Computed values

compound, symmetry, functional, ω_p [eV], √⟨v_F²⟩ [×10⁵ m/s], electrical resistivity times electron MFP [×10⁻¹⁶ Ω m²], min. plasma freq. [eV], maximum plasma energy ħω_p [eV], ρ × λ (best axis) [×10⁻¹⁶ Ω m²]
monoclinic KEuSiS4, P21/m, DFT (r2SCAN), 1.14, 1.29, 69.0, 0.23, 1.89, 30.1
orthorhombic YAlSn, Cmcm, DFT (r2SCAN), 3.93, 6.65, 22.5, 3.31, 4.27, 18.2
orthorhombic PuFe2GeC, Cmcm, DFT (r2SCAN), 1.63, 1.24, 26.3, 0.80, 2.03, 19.1
tetragonal CaEuPb2, P4/mmm, DFT (r2SCAN), 4.49, 7.68, 20.5, 1.90, 5.33, 15.3
tetragonal BaLa2Ag, P4mm, DFT (r2SCAN), 3.01, 3.96, 22.3, 2.58, 3.20, 19.5
orthorhombic NiIrSn2, Pmma, DFT (r2SCAN), 5.53, 6.72, 11.5, 4.82, 6.21, 9.59
hexagonal Ca2MnGa3, P63/mmc, DFT (r2SCAN), 3.65, 5.71, 22.4, 2.11, 4.22, 17.5
tetragonal ZrMo2Al4, I4/mmm, DFT (r2SCAN), 3.26, 3.83, 19.8, 3.16, 3.46, 18.6
tetragonal PrRh2Si2, I4/mmm, DFT (r2SCAN), 4.25, 4.66, 15.0, 3.68, 5.19, 11.2
hexagonal Th7Ru3, P63mc, DFT (r2SCAN), 2.07, 2.18, 27.1, 1.80, 2.20, 24.6
TaMn3, R-3m, DFT (r2SCAN), 1.31, 0.97, 31.0, 1.21, 1.36, 29.7
monoclinic Ba3Ag4In2, C2/m, DFT (r2SCAN), 2.82, 3.74, 25.6, 2.14, 3.28, 20.5